DFT results

Q: What does r²SCAN give for Bi2TmLi3Se6 [C2/m]?
A: The volume per atom is 23.8 A^3/atom.